Computed values

crystal	symmetry	case	functional	remark	γ$_{surf}$ [J/m²]
KBa$_4$O$_5$ (potassium barium oxide)	Immm	(0 1 0) face	r²SCAN+rVV10	-	0.53
Fe-Co compound Fe$_6$Co	R-3m	(10-10) face	r2SCAN	-	2.70
ordered CaGeAs$_{1.5}$P$_{0.5}$(1 0 1)	C2	-	r2SCAN	perhaps lowered by a distortion	0.57
PbZrO$_4$ (lead zirconium oxide)	P2$_1$2$_1$2	(0 0 1) face	r2SCAN	-	1.12
Ti5CN4	R-3m	(10-17) surface	r2SCAN	-	1.95
Ti$_5$InSb$_2$ (titanium indium antimonide)	I4/mcm	(1 0 0) face	r2SCAN	-	1.68
BaSiTeO$_6$(10-11)	P312	-	r2SCAN	may be polar	0.91
Sb2Te2S	Pnma	(301) surface	r²SCAN+rVV10	perhaps lowered by a distortion	0.33
Sc$_7$Ni$_2$Te$_2$ (scandium nickel telluride)	Imm2	(0 1 0) face	r2SCAN	-	0.89
BaZnGaF7	P21/c	(111) surface	r2SCAN	-	0.54
InAsSe	Pnma	(101) surface	r²SCAN+rVV10	-	0.58
Zr$_3$Al$_2$O (zirconium aluminum oxide)	P4$_1$32	(1 0 0) face	r2SCAN	-	1.95
LiInSnO$_4$ (lithium indium tin oxide)	Imma	(1 2 1) face	r2SCAN	-	1.24
RbTbTe2	R-3m	(0001) surface	r2SCAN	-	0.40
YAlC (yttrium aluminum carbide)	Cmcm	(0 0 1) face	r²SCAN+rVV10	-	1.44
Sr$_2$LuBiO$_6$ (strontium lutetium bismuth oxide)	P2$_1$/c	(1 0 -1) face	r²SCAN+rVV10	-	1.45
ordered Mg$_{0.75}$Cd$_{0.25}$Rh(01-18)	R-3m	-	r2SCAN	-	1.63
skutterudite Sn$_3$Ir$_2$S$_3$(01-12)	-	-	r2SCAN	may be polar	1.17
GaAl$_2$P$_3$ (gallium aluminum phosphide)	Imm2	(0 1 0) face	r2SCAN	-	0.96
ordered Zr$_{0.75}$Ti$_{0.25}$O$_2$(1 0 2)	Fmm2	-	r²SCAN+rVV10	-	1.51
cubic SrVO$_3$(1 0 0)	Pm-3m	-	r2SCAN	-	1.26
Re-Rh compound Re$_3$Rh	P6$_3$/mmc	(0001) face	r2SCAN	-	2.95
BiZr$_2$O$_2$ (bismuth zirconium oxide)	I4/mmm	(1 0 2) face	r2SCAN	-	1.05
Y-Fe-Co compound Y$_2$Fe$_{12}$Co$_5$	R-3m	(11-20) face	r2SCAN	-	2.10
ordered Hg$_{0.5}$Zn$_{0.5}$O(01-12)	R-3m	-	r2SCAN	-	0.38
BaMg$_2$UN$_4$ (barium magnesium uranium nitride)	Fmm2	(3 1 1) face	r2SCAN	may be polar	0.74
Hf$_3$ZnN (hafnium zinc nitride)	Cmcm	(1 3 0) face	r2SCAN	-	1.95
Ta$_3$C$_2$O(2 0 -1)	C2/m	-	r2SCAN	-	1.71
Zr-Ni-Ir compound ZrNiIr	Imma	(1 0 1) face, no spin	r2SCAN	-	2.33
ordered In$_{0.5}$GaAl$_{0.5}$O$_3$(0 1 0)	P-1	-	r2SCAN	-	0.64
B2 GdAl(2 1 0)	-	-	r2SCAN	perhaps lowered by a distortion	1.23
Hf$_2$CuGe$_4$ (hafnium copper germanide)	Cmcm	(0 4 1) face	r2SCAN	-	1.44